DFT results

1. tetragonal Al2BP2As [I-4m2, no. 119], (100)-oriented surface, d_slab = 7.3 Å: DFT (PBEsol) E_surf 0.8 J/m²
2. hexagonal Sc3Ru3Ge2Si [P-62m, no. 189], (10-10)-oriented surface, d_slab = 12.0 Å: DFT (r2SCAN) work function Φ 4.0 eV
3. triclinic PdGeSe4 [P-1, no. 2], substitutional antimony impurity at the germanium site (Sb(Ge)), sublattice concentration 1/6: rVV10 mean density of states in a window of roughly ±0.4 eV centred on EF 0.399 states/eV per atom
4. Ga3Al3P2As4 [Pm]: PET-OMat-S+D3(BJ) (machine-learned potential) formation enthalpy -0.4 eV/atom
5. orthorhombic Mg3V2O8 (magnesium orthovanadate) [Cmce, no. 64], substitutional tungsten impurity at the magnesium site (W(Mg)) (site 1 of 2), sublattice concentration 1/6: DD-RSH-CAM (remark: doubtful: differences from other cells or methods may come from unequal k-meshes, smearings or other settings) highest spin moment of any atom 1.403 μB
6. tetragonal Ba5Au2Ga [I4/mcm, no. 140], neutral barium vacancy (V(Ba)) (8-fold site), relative to the pure elements, supercell of 32 atoms: DFT (r2SCAN) energy of formation 0.9 eV
7. cubic Fe2Pd [Fd-3m, no. 227], neutral iron vacancy (V(Fe)), 24-site supercell, μ_Pd at the Pd-rich limit: DFT (PBEsol) energy of formation 1.2 eV
8. YSc2N3 [Pmmn], Hf substituting for Sc (site 1 of 2), 1 in 8: r2SCAN+rVV10 energy of substitution -0.4 eV